First-principles data

* FeAs4 [C2/c], +4.5% equibiaxial strain in (100): SevenNet-l3i5 (machine-learned potential) strain energy 30.36 meV atom⁻¹, mean biaxial stress (tension positive) 5.689 GPa